First-principles data

USbTe [No. 129], neutral V(Sb), 24-atom cell by HSE06 (remark: doubtful) -> net magnetic moment of the simulation cell (spin only) 22.22 μB
Zr₂TiS₆, neutral V(Zr) in a sheet, 27-atom cell, from the pure elements by GGA-PBEsol -> defect formation energy 6.40 eV
YScIn₂N₄ [No. 99] by LDA -> CBM effective mass 0.27 m_e
tetragonal HfO₂, W(Hf), 25% W by SOGGA (remark: doubtful) -> theoretical largest energy gap near the Fermi level 2.334 eV [measured: HfO2 (phase not stated): band gap 6.0 eV (gate oxide)]
SrMg₅In₂ [No. 71], Sn(In), 1 in 6 by HISS -> mean density of states in a window of roughly ±0.4 eV centred on EF 0.307 states/eV per atom
Cs2NaInBr6 [Fm-3m], neutral Cs interstitial, 30-atom cell by r²SCAN -> largest host-atom relaxation distance 1.552 Å
AgNO₃(001) surface [No. 18], 20.4 Å film by r²SCAN -> valence band maximum below the vacuum level 6.66 eV
Be₂Hf(11-20) surface [No. 191], 5.6 Å film by LDA -> mean density of states in a window of roughly ±0.2 eV centred on EF 0.912 states/eV per atom
La₂Ga₂Sn [No. 127], Cd(Sn), 1 in 6 by MS0 -> mean density of states in a window of roughly ±0.4 eV centred on EF 0.599 states/eV per atom
Zn₂SiGeP₄ [No. 82] by r²SCAN -> CBM effective mass 0.51 m_e
GaAl₃P₂As₂ [No. 115], In(Al) (next to 4 As), 1 in 12 by r²SCAN -> substitutional energy 0.68 eV
TaNbN₂ [No. 164] by rSCAN -> mean density of states in a window of roughly ±0.4 eV centred on EF 0.277 states/eV per atom
RbCo₃O₆, (010) thin film, about 13 Å thick (on the ordered crystal's own axes), with Ir for the outermost Co by r²SCAN -> largest single-site spin moment (m_max) 0.797 μB
Al3In5P2Sb6 [Pm] by r²SCAN -> cell volume per atom 30.5 Å^3/atom
CsAgCl₂, (001) thin film, about 11 Å thick, with Au for the outermost Ag by GGA-PBEsol -> valence band maximum below the vacuum level 5.23 eV
Sn₂GeSi₁₁ [No. 1], In(Sn) (next to 2 Si and 2 Sn), 1 in 4 by GFN1-xTB (tight binding) -> mean density of states in a window of roughly ±0.4 eV centred on EF 0.098 states/eV per atom
Cd₂HgS₃ [No. 8], neutral V(Hg) (site 2 of 2), 36-atom cell, from the pure elements by r²SCAN -> defect formation energy 3.21 eV
RuIr₃ [No. 139], Co(Ir) (site 2 of 2), 1 in 24 by HSE03 -> mean density of states in a window of roughly ±0.4 eV centred on EF 0.687 states/eV per atom, degree of spin polarisation around EF -1.68 %, net magnetic moment of the simulation cell (spin only) 2.7 μB, largest single-site spin moment (m_max) 2.343 μB
ScZr₃Rh₁₂ [No. 123], W(Zr) (site 2 of 2), 1 in 6 by PBEsol+DMFT -> maximum long-time d-shell magnetic moment in the paramagnetic phase 0.076 μB, instantaneous d-shell moment (maximum over sites) 1.262 μB
Mg₂TeS [No. 65] by HSE06 -> mass density 2.993 g/cm^3, mean nearest-neighbour (NN) spacing 2.536 Å, unit cell dimension a 9.873 Å, b-axis lattice constant 10.83 Å, unit-cell parameter c 4.324 Å, average bond length from Te to its 4 closest atoms 2.778 Å
L12 VPd₃, Cd(V), 1 in 8 by r2SCAN+D3(BJ)-ATM -> mean density of states in a window of roughly ±0.4 eV centred on EF 0.861 states/eV per atom, degree of spin polarisation around EF 49.38 %, largest single-site spin moment (m_max) 1.746 μB
LiNbO3-type MgTiO₃ [No. 161] by DD-r2SCANH -> theoretical band gap 5.72 eV [measured: MgTiO3 (R-3): band gap 3.7 eV (298 K)]
V₃Al₂C [No. 213], Pb(Al), 1 in 8 by MS-PBEl -> substitutional energy 2.26 eV
Sc₂Ga₅Al [No. 55], neutral V(Sc), 32-atom cell by LDA -> mean density of states in a window of roughly ±0.4 eV centred on EF 0.379 states/eV per atom
CrNi2 [I4/mmm], neutral Cr vacancy, 27-atom cell by GGA-PBEsol -> mean density of states in a window of roughly ±0.4 eV centred on EF 1.232 states/eV per atom
Zr₄Ta₂SiC₄ [No. 12] by r²SCAN -> shear sound speed (polycrystalline) 3.830 km s⁻¹, Debye temperature (elastic) 516.3 K
V₆CrRu₅ [No. 71] by r²SCAN -> formation energy per atom -0.29 eV atom⁻¹
Hf₂NbWC₄(010) surface [No. 12], 4.7 Å film by r²SCAN -> mean nearest-neighbour (NN) spacing 2.153 Å, separation of the film's two opposite outermost atomic planes 3.283 Å, minimum interatomic distance 2.061 Å
SnGe₄ [No. 8], neutral V(Ge) (site 3 of 8), 30-atom cell, Ge-rich by HSE06 (remark: doubtful: it includes the strain energy of another functional's geometry) -> defect formation energy 2.38 eV
MgCu₅ [No. 216], neutral V(Cu) (6-fold site), 48-atom cell by r2SCAN+D4 -> mean density of states in a window of roughly ±0.4 eV centred on EF 0.340 states/eV per atom
kyanite (Al2SiO5) [P-1], W substituting for Al (site 1 of 4), 1 in 8 by RS-DDH -> theoretical energy gap between occupied and unoccupied states 4.854 eV, net magnetic moment of the simulation cell (spin only) 3 μB, largest single-site spin moment (m_max) 1.655 μB
Nb3B4 [C2/m], Al substituting for B (3-fold site), 1 in 20 by HSE06 -> mean density of states in a window of roughly ±0.4 eV centred on EF 0.251 states/eV per atom